DFT-LDA gives KIrS2 (R3m) (+3% uniaxial strain along [0001]) a minimum optical phonon frequency ω_min at the Γ point (imaginary modes negative) of 110.1 cm-1.

DFT (r2SCAN) predicts that InAlSb2 (R3m) has a minimum optical phonon frequency ω_min at the Γ point (imaginary modes negative) of 31.08 cm-1.

DFT (PBEsol) predicts that SrCa5As3At3 (Cm) (at 6 GPa) has a minimum optical phonon frequency ω_min at the Γ point (imaginary modes negative) of 56.32 cm-1, a mean high-frequency relative permittivity of 7.721 and a directionally averaged long-wavelength refractive index of 2.779.

DFT (PBEsol) gives WSe3 (Im-3) (-2% biaxial strain in the (001) plane) a minimum optical phonon frequency ω_min at the Γ point (imaginary modes negative) of 91.14 cm-1.

MACE-MPA-0 (machine-learned potential) predicts that V4Pt (C2/m) has a minimum optical phonon frequency ω_min at the Γ point (imaginary modes negative) of 86.94 cm-1.

PET-OMat-S (machine-learned potential) gives PbZn3Te4 (P-43m) a minimum optical phonon frequency ω_min at the Γ point (imaginary modes negative) of 19.86 cm-1.

hybrid DFT (HSE06) predicts that BaMg2AgIn (I4mm) has a minimum optical phonon frequency ω_min at the Γ point (imaginary modes negative) of 71.44 cm-1.

As measured, Ba2GeO4 (orthorhombic, Pnma) has a refractive index of 1.83 (at 589 nm, least principal value). DFT (PBEsol) gives Ba2GeO4 (Fddd) a minimum optical phonon frequency ω_min at the Γ point (imaginary modes negative) of 43.62 cm-1, a mean high-frequency relative permittivity of 3.521 and a directionally averaged long-wavelength refractive index of 1.876.

hybrid DFT (HSE06) predicts that CaZnOTe (P63mc) has a minimum optical phonon frequency ω_min at the Γ point (imaginary modes negative) of 39.97 cm-1.

hybrid DFT (HSE06) predicts that V2In (I4/mmm) (-3% biaxial strain in the (001) plane, other dimensions held) has a minimum optical phonon frequency ω_min at the Γ point (imaginary modes negative) of 179.7 cm-1.

DFT (PBEsol) gives Cu2HgSnSe3Te (Cm) (-1.5% biaxial strain in the (010) plane) a minimum optical phonon frequency ω_min at the Γ point (imaginary modes negative) of 32.19 cm-1.

PET-OMat-S (machine-learned potential) gives δ-AuSn (P63/mmc) (+1% uniaxial strain along [11-20]) a minimum optical phonon frequency ω_min at the Γ point (imaginary modes negative) of 42.47 cm-1.

hybrid DFT (HSE06) gives PtAu3 (P4/mmm) (on the lattice of NiAu3) a minimum optical phonon frequency ω_min at the Γ point (imaginary modes negative) of 97.31 cm-1.

hybrid DFT (HSE06) predicts that ZrPtCu2 (P4/mmm) has a minimum optical phonon frequency ω_min at the Γ point (imaginary modes negative) of 59.51 cm-1.

MACE-MPA-0 (machine-learned potential) predicts that In3AlBi4 (Pm) has a minimum optical phonon frequency ω_min at the Γ point (imaginary modes negative) of 27.65 cm-1.

DFT (PBEsol) predicts that Cu2STe (P-4m2) has a minimum optical phonon frequency ω_min at the Γ point (imaginary modes negative) of 71.00 cm-1.

MACE-MPA-0 (machine-learned potential) predicts that TaNb2V2Mo (Cmmm) has a minimum optical phonon frequency ω_min at the Γ point (imaginary modes negative) of 46.85 cm-1.

DFT (PBEsol) gives Nb4Mo3Pt (Pmmm) (+3% biaxial strain in the (001) plane) a minimum optical phonon frequency ω_min at the Γ point (imaginary modes negative) of 76.66 cm-1.

PET-OMAD-S (machine-learned potential) predicts that Hf3ZrCN3 (Pmm2) has a minimum optical phonon frequency ω_min at the Γ point (imaginary modes negative) of 109.5 cm-1.

hybrid DFT (HSE06) predicts that InAl3AsSb3 (Cm) (+2% biaxial strain in the (001) plane) has a minimum optical phonon frequency ω_min at the Γ point (imaginary modes negative) of 46.62 cm-1.

DFT (r2SCAN) gives GaB2NP2 (P3m1) a minimum optical phonon frequency ω_min at the Γ point (imaginary modes negative) of 147.2 cm-1 and a κ_ph(300 K) perpendicular to the c axis of 152.2 W/m-K.

SevenNet-l3i5 (machine-learned potential) predicts that Ta2Ti3Mn (R-3m) has a minimum optical phonon frequency ω_min at the Γ point (imaginary modes negative) of 94.54 cm-1.

PET-OMAD-S (machine-learned potential) predicts that LaZrSi (P4/nmm) has a minimum optical phonon frequency ω_min at the Γ point (imaginary modes negative) of 88.25 cm-1.

SevenNet-0 (machine-learned potential) gives Hf2Mn3Ir (R-3m) (-3% biaxial strain in the (11-20) plane) (remark: not the ground state; doubtful: it relaxed to a cell whose proportions differ from the given one's by over 8%) a minimum optical phonon frequency ω_min at the Γ point (imaginary modes negative) of 74.92 cm-1.